Within r2SCAN+rVV10, a surface N atom (bonded to 2 H, and to Mo of the adsorbate; donating 2 H bonds to N; 1.0 Å above the adsorbate-free surface's top heavy atom) beside reacted MoF6 (split into F5H2MoN (with NH2 from the slab, with no bond to the surface) and F (on Si)) on β-Si3N4(0001) surface with 6.0 NH2 and 6.0 NH groups per nm² (coverage = 0.67/nm2) (remark: other products may be lower) is found to have a minimum N–H bond length of 1.03 Å, a longest N–H bond of 1.07 Å, a d(N–Mo_ads) of 1.87 Å and a shortest H···N distance as hydrogen-bond donor of 1.69 Å.